With LAK on r²SCAN geometries, we obtain for a Ga atom (bonded to 4 O at 1.82 to 1.90 Å) in amorphous Ga-Zn oxide (Ga:Zn = 2:1) (defect-free, quenched sample 5) (remark: such values missed their lab check; a learned potential made the glass) a quadrupole coupling C_Q of ⁷¹Ga of 18.8 MHz.
Calculations on a Ga atom (bonded to 5 O; 3.57 Å from the defect) at interstitial H (charge +1; as a hydroxyl; nearest metals Ga at 2.5 Å, In at 2.6 Å, Ga at 2.6 Å, Ga at 2.7 Å and In at 2.8 Å) in amorphous In-Ga mixed oxide with a molar In-to-Ga ratio of 1:5 with HSE06 on r²SCAN geometries (remark: such values missed their lab check; a learned potential made the glass) yield a quadrupole coupling C_Q of ⁷¹Ga of 14.7 MHz.
With LAK on r²SCAN geometries, we obtain for a Ga atom (bonded to 4 O at 1.82 to 1.90 Å) in amorphous InGaZnO_x (In/Ga/Zn molar ratio 1/4/1) (defect-free, quenched sample 5) (remark: such values missed their lab check; a learned potential made the glass) a quadrupole coupling C_Q of ⁷¹Ga of -14.8 MHz.
With LAK on r²SCAN geometries, we obtain for a Ga atom (bonded to 5 O; 3.80 Å from the defect) at interstitial H (charge -1; as H on metal; nearest metals Ga at 1.7 Å, Ga at 1.8 Å, Ga at 2.8 Å, Ga at 3.0 Å and Ga at 3.6 Å) in amorphous Ga-Zn mixed oxide with a molar Ga-to-Zn ratio of 5:1 (remark: such values missed their lab check; a learned potential made the glass; usually not the lowest form at this charge; includes a lasting rearrangement of the glass) a quadrupole coupling C_Q of ⁷¹Ga of 17.9 MHz.
Calculations on a Ga atom (bonded to 4 O at 1.79 to 1.94 Å) in amorphous Ga-Zn mixed oxide with a molar Ga-to-Zn ratio of 1:1 (defect-free, quenched sample 6) with LAK on r²SCAN geometries (remark: such values missed their lab check; a learned potential made the glass) yield a quadrupole coupling C_Q of ⁷¹Ga of 17.5 MHz.
With HSE06 on r²SCAN geometries, we obtain for a Ga atom (with a share of the trapped electrons; neighbours O at 1.89 and 2.03 Å; H at 1.70 Å; nearest metal In at 2.64 Å; 1.53 Å from the defect) at an O vacancy holding one H (charge -1; as H on metal; the missing O was bonded to 3 In and 1 Ga; nearest metals Ga at 1.5 Å, In at 2.4 Å, In at 2.4 Å, In at 2.5 Å and Ga at 3.6 Å) in amorphous In-Ga mixed oxide with a molar In-to-Ga ratio of 1:1 (remark: such values missed their lab check; a learned potential made the glass; it may ionize in a larger cell; metals trap two of the electrons, and in HSE06 such forms are almost never as stable as charge +1; the sign means little, as η is near 1) a quadrupole coupling C_Q of ⁷¹Ga of -17.0 MHz and a field-gradient asymmetry η of 0.91.
With DFT-r2SCAN, we obtain for a Ga atom (bonded to 4 O; 3.11 Å from the defect) at an O vacancy holding one H (charge -1; as H on metal; the missing O was bonded to 3 Ga; nearest metals Ga at 1.4 Å, Ga at 1.7 Å, Ga at 2.1 Å, Ga at 3.1 Å and Ga at 3.5 Å) in amorphous Ga2O3 (a-Ga2O3) (remark: such values missed their lab check; a learned potential made the glass; metals trap two of the electrons) a quadrupole coupling C_Q of ⁷¹Ga of -10.3 MHz and a field-gradient asymmetry η of 0.70.
Calculations on a Ga atom (bonded to 4 O; 3.24 Å from the defect) at interstitial H (charge -1; as H on metal; nearest metals Ga at 1.5 Å, Ga at 2.7 Å, Ga at 2.8 Å, Ga at 3.2 Å and Zn at 3.3 Å) in amorphous InGaZnO4 of low density (5.53 g/cm³) with DFT-r2SCAN (remark: such values missed their lab check; a learned potential made the glass; usually not the lowest form at this charge; includes a lasting rearrangement of the glass) yield a quadrupole coupling C_Q of ⁷¹Ga of 16.7 MHz and a field-gradient asymmetry η of 0.29.
Calculations on a Ga atom (bonded to 4 O at 1.81 to 1.93 Å) in amorphous In-Ga mixed oxide with a molar In-to-Ga ratio of 3:1 (defect-free, quenched sample 5) with r²SCAN with semicore states (remark: such values missed their lab check; a learned potential made the glass; the sign means little, as η is near 1) yield a quadrupole coupling C_Q of ⁷¹Ga of 19.0 MHz.
Calculations on a Ga atom (bonded to 4 O at 1.82 to 1.87 Å) in amorphous In-Ga mixed oxide with a molar In-to-Ga ratio of 1:2 (defect-free, quenched sample 7) with LAK on r²SCAN geometries (remark: such values missed their lab check; a learned potential made the glass) yield a quadrupole coupling C_Q of ⁷¹Ga of 17.4 MHz.
Calculations on a Ga atom (bonded to 4 O at 1.84 to 1.90 Å) in amorphous InGaZnO_x (In/Ga/Zn molar ratio 2/3/1) (defect-free, quenched sample 5) with r²SCAN with semicore states (remark: such values missed their lab check; a learned potential made the glass) yield a quadrupole coupling C_Q of ⁷¹Ga of -16.6 MHz.